G₀W₀@HSE06 with spin-orbit coupling run on As7Ga8Sb (P-42m, No. 111) finished: E_inv (G0W0, negative for inverted bands) = 1.26 eV, classification margin from one-shot GW = 1.26 eV
DFT-HSE06 run on Li2O9Ti4 (P-3c1, No. 165) finished: total (electronic + ionic) dielectric constant = 31.4